First-principles data

Calculations on primitive-mixed CuAu Ag₂ZnSnS₄ (P-42m order with 67% unlike pairs) with r2SCAN meta-GGA yield a relative energy E_rel (reference: P-42c ordering) of 7.611 meV/atom.